With r²SCAN on r²SCAN+rVV10 geometries, we obtain for a surface W atom (bonded to 10 W, and to N of the adsorbate; 0.1 Å above the adsorbate-free surface's top heavy atom; one of 3 alike) beside the adsorbed product of the step Hf(NMe2)4 → Hf(NMe2)3* + NMe2* on clean (110) surface of tungsten (0.88 nm⁻² coverage) (remark: the product may have lower forms) a W Bader charge (ground state) of 0.20 e and a final-state Bader charge of W, including the core-hole charge of -0.40 e.